According to DFT (PBEsol), substitutional Ga on the Ni site (site 3 of 3) in monoclinic Ni₃Pd₃Rb₄S₈ in C2 (1/6 substitution) has a total spin magnetic moment of the cell of 0.994 μ_B and a largest on-site spin moment of 0.590 μ_B.
At the DFT (PBE) level, a neutral Al-on-As antisite in Al2AsP in P-4m2 (32-atom cell) (remark: doubtful: the moment doesn't fit the electron count, so bands are partly filled on this k-mesh) shows a total spin magnetic moment of the cell of 1.81 μ_B and a largest on-site spin moment of 0.177 μ_B.
According to WC, the neutral Zr vacancy in tetragonal Ba₂O₆SnZr in P4/mmm (40-site supercell) has a total spin magnetic moment of the cell of 3.989 μ_B and a largest on-site spin moment of 0.273 μ_B.
According to DFT-LDA, substitutional P on the S site (next to 3 Hf) in trigonal HfS₄Zr in P-3m1 (+1.5% (0001) epitaxial strain, dopant fraction 1/16) (remark: doubtful) has a total spin magnetic moment of the cell of 0.002 μ_B and a largest on-site spin moment of 0.000 μ_B.